{"compound": "α-SnO", "space_group": "P4/nmm", "system": "+2.4% shear strain between [001] and [110]", "method": "HISS", "calculated band gap [eV]": 0.5, "observed": "unstrained SnO (P4/nmm): band gap = 0.7 eV (indirect, optical absorption)"}
{"compound": "HfTi3Ge4", "space_group": "Pmmm", "method": "PBEsol", "calculated band gap [eV]": 0.0}
{"compound": "orthorhombic MgLi2Cl4", "space_group": "Cmmm, orthorhombic", "system": "fixed Li2MgBr4 cell", "method": "PBEsol+D3(BJ)", "calculated band gap [eV]": 5.1}
{"compound": "monoclinic BaSbAs2", "space_group": "C2/m, monoclinic", "system": "under 4 GPa", "method": "r2SCAN", "calculated band gap [eV]": 0.0}
{"compound": "tetragonal AuNb", "space_group": "P4/mmm, tetragonal", "system": "(001) in-plane biaxial strain of +2%", "method": "r2SCAN", "calculated band gap [eV]": 0.0}
{"compound": "C22H32Se4", "space_group": "P-1", "system": "on the lattice of C22H32S4", "method": "DD-PBE0", "calculated band gap [eV]": 3.3}
{"compound": "tetragonal CaNa2Br4", "space_group": "I4/mmm, tetragonal", "method": "DD-PBE0", "calculated band gap [eV]": 5.8}
{"compound": "cubic NiGe", "space_group": "P213, cubic", "system": "uniaxially strained by -2% along [111]", "method": "OFR2", "calculated band gap [eV]": 0.0}
{"compound": "monoclinic ZnCu2GeS2Te2", "space_group": "C2, monoclinic", "method": "HSE12", "calculated band gap [eV]": 1.3}
{"compound": "tetragonal MnYSb2", "space_group": "P4/nmm, tetragonal", "method": "HSE06", "calculated band gap [eV]": 0.0}
{"compound": "cubic AgSc5S8", "space_group": "F-43m, cubic", "system": "(111) in-plane biaxial strain of +0.5%", "method": "HSE06", "calculated band gap [eV]": 2.4}
{"compound": "Si4Se5O", "space_group": "C2/m", "method": "optB86b-vdW", "calculated band gap [eV]": 0.0}
{"compound": "tetragonal GaZn3Au4Ba2", "space_group": "P-4m2, tetragonal", "system": "(001) in-plane biaxial strain of +1.5%", "method": "r2SCAN", "calculated band gap [eV]": 0.0}
{"compound": "monoclinic Fe2CrS4", "space_group": "Cm, monoclinic", "method": "r2SCAN", "calculated band gap [eV]": 0.0}
{"compound": "orthorhombic In2Au5Cu", "space_group": "Pmm2, orthorhombic", "system": "(010) in-plane biaxial strain of +2%", "method": "TM", "calculated band gap [eV]": 0.0}
{"compound": "orthorhombic ordered FeCoPd2As1.5P0.5", "space_group": "Fmm2, orthorhombic", "system": "strained +3.6% in shear between [010] and [001]", "method": "HSE06", "calculated band gap [eV]": 0.0}
{"compound": "SrCuTeF", "space_group": "P4/nmm", "method": "r²SCAN+D3(BJ)", "calculated band gap [eV]": 1.8}
{"compound": "C4H5F3O3", "space_group": "P-1", "method": "TPSSh", "calculated band gap [eV]": 6.3}
{"compound": "cubic ordered CdS0.25Te0.75", "space_group": "P-43m, cubic", "system": "fixed Hg4STe3 cell", "method": "HSE06", "calculated band gap [eV]": 1.4}
{"compound": "orthorhombic HfSeTe", "space_group": "I212121, orthorhombic", "method": "LDA", "calculated band gap [eV]": 1.3}
{"compound": "orthorhombic AlAg2", "space_group": "Cmmm, orthorhombic", "system": "uniaxially strained by +1% along [010]", "method": "WC", "calculated band gap [eV]": 0.0}
{"compound": "trigonal CoMgK2H6", "space_group": "P-3m1, trigonal", "system": "under 2.5 GPa", "method": "GAM", "calculated band gap [eV]": 0.0}
{"compound": "trigonal SrSiNbVO8", "space_group": "P3, trigonal", "method": "LC-ωPBE", "calculated band gap [eV]": 10.1}
{"compound": "cubic AlCoMnTa", "space_group": "F-43m, cubic", "method": "WC", "remark": "doubtful: the gap is so narrow that the bands may be crossed or inverted", "calculated band gap [eV]": 0.1}
{"compound": "rhombohedral Hf4Y3LaO14", "space_group": "R-3m, rhombohedral", "system": "(0001) in-plane biaxial strain of -0.5%", "method": "TPSSh", "calculated band gap [eV]": 4.6}
{"compound": "SrNi2Sn2", "space_group": "I4/mmm", "method": "r²SCAN+rVV10", "calculated band gap [eV]": 0.0}
{"compound": "L12 AgPt3", "method": "HSE06", "calculated band gap [eV]": 0.0}
{"compound": "YZr8", "space_group": "P6/mmm", "method": "HSE06", "calculated band gap [eV]": 0.0}
{"compound": "rhombohedral SnCo2Fe2", "space_group": "R-3m, rhombohedral", "method": "LDA", "calculated band gap [eV]": 0.0}
{"compound": "pyrite-type PbO2", "space_group": "Pa-3", "method": "Hartree-Fock", "calculated band gap [eV]": 6.8, "observed": "PbO2 (β, P42/mnm): optical gap = 1.7 eV"}
{"compound": "orthorhombic Ni2KSb2P2", "space_group": "Immm, orthorhombic", "system": "strained +3% in shear between [010] and [001]", "method": "r2SCAN", "calculated band gap [eV]": 0.0}
{"compound": "orthorhombic CuAu3", "space_group": "Pmmn, orthorhombic", "system": "(001) in-plane biaxial strain of +0.8%", "method": "HSE06", "calculated band gap [eV]": 0.0, "observed": "unstrained CuAu3 (ordered L1_2, Pm-3m): band gap = 0 eV (metallic, no gap)"}